Computed values

Zr3Sn4Sb2 in C2 by r2SCAN, with independent particles => film's extinction coefficient k at 365 nm 3.03, film's refractive index n at 365 nm 2.73
NaCa2OsO6 in P21/c by r2SCAN, with independent particles => film's extinction coefficient k at 365 nm 1.78, film's refractive index n at 365 nm 1.90
Ho2RuIr3 in P6_3/mmc by r2SCAN, with independent particles => film's extinction coefficient k at 365 nm 3.16, film's refractive index n at 365 nm 2.48
BaAu10Pb in I4_1/amd by r2SCAN, with independent particles => film's extinction coefficient k at 365 nm 2.34, film's refractive index n at 365 nm 1.76
Ca3Gd2Bi3 in P6_3/mcm by r2SCAN, with independent particles => film's extinction coefficient k at 365 nm 2.25, film's refractive index n at 365 nm 2.73
Hg2SeS in P-4m2 by r2SCAN, with independent particles => film's extinction coefficient k at 365 nm 1.23, film's refractive index n at 365 nm 2.37
Ca2CoRu3Si4 in P-4m2 by r2SCAN, with independent particles => film's extinction coefficient k at 365 nm 2.08, film's refractive index n at 365 nm 2.34
Ba3TaAs3O in Pnma by r2SCAN with the gap of HSE06, with independent particles => film's extinction coefficient k at 365 nm 1.16, film's refractive index n at 365 nm 2.69
Fe4Co3Ge in R-3m by r2SCAN, with independent particles => film's extinction coefficient k at 365 nm 2.88, film's refractive index n at 365 nm 2.05
Ho6ZnS4 in Cmcm by r2SCAN, with independent particles => film's extinction coefficient k at 365 nm 1.49, film's refractive index n at 365 nm 1.73
VP6O12 in R-3 by r2SCAN, with independent particles => film's extinction coefficient k at 365 nm 0.73, film's refractive index n at 365 nm 2.38
ScCu4Si2 in P4_2/mnm by r2SCAN, with independent particles => film's extinction coefficient k at 365 nm 2.39, film's refractive index n at 365 nm 2.48
σ-Ta2Al in P42/mnm by r2SCAN, with independent particles => film's extinction coefficient k at 365 nm 2.78, film's refractive index n at 365 nm 2.38
Mg3Ni2Hg2 in Cmmm by r2SCAN+rVV10, with independent particles => film's extinction coefficient k at 365 nm 3.20, film's refractive index n at 365 nm 1.40
Sc2AgHg in Fm-3m by r2SCAN+rVV10, with independent particles => film's extinction coefficient k at 365 nm 1.67, film's refractive index n at 365 nm 2.48
PrSbTe in P4/nmm by r2SCAN+rVV10, with independent particles => film's extinction coefficient k at 365 nm 2.07, film's refractive index n at 365 nm 3.00
Hf3CS3 in R3m by r2SCAN, with independent particles => film's extinction coefficient k at 365 nm 1.54, film's refractive index n at 365 nm 2.56
Ca2InN in Cmcm by r2SCAN, with independent particles => film's extinction coefficient k at 365 nm 2.04, film's refractive index n at 365 nm 2.00
Ba4ZrNb9O18 in I4/mmm by r2SCAN, with independent particles => film's extinction coefficient k at 365 nm 1.28, film's refractive index n at 365 nm 2.00
Hf4NiIr in I422 by r2SCAN, with independent particles => film's extinction coefficient k at 365 nm 2.42, film's refractive index n at 365 nm 2.21
SrMg9Al3 in C2/m by r2SCAN, with independent particles => film's extinction coefficient k at 365 nm 3.32, film's refractive index n at 365 nm 0.67
ZrCo4B4 in P4_2/n by r2SCAN, with independent particles => film's extinction coefficient k at 365 nm 2.25, film's refractive index n at 365 nm 2.55
YTiPd in P4/nmm by r2SCAN, with independent particles => film's extinction coefficient k at 365 nm 2.10, film's refractive index n at 365 nm 2.19
V5Se4 in C2/m by r2SCAN, with independent particles => film's extinction coefficient k at 365 nm 1.62, film's refractive index n at 365 nm 2.85
Ca2TiWO6 in P21/c by r2SCAN+U with the gap of HSE06, with independent particles => film's extinction coefficient k at 365 nm 0.07, film's refractive index n at 365 nm 2.45
Fe3CoB4 in Pm by r2SCAN, with independent particles => film's extinction coefficient k at 365 nm 2.15, film's refractive index n at 365 nm 2.44
Ta2TeSe2 in P2_1/m by r2SCAN+rVV10, with independent particles => film's extinction coefficient k at 365 nm 1.80, film's refractive index n at 365 nm 3.26
Na2Mg5Ga3 in I4/mmm by r2SCAN, with independent particles => film's extinction coefficient k at 365 nm 3.49, film's refractive index n at 365 nm 0.86
Sc3Co2Ge3 in Cmcm by r2SCAN, with independent particles => film's extinction coefficient k at 365 nm 2.34, film's refractive index n at 365 nm 2.68
Ba2PdSi3 in Fmmm by r2SCAN, with independent particles => film's extinction coefficient k at 365 nm 2.13, film's refractive index n at 365 nm 2.63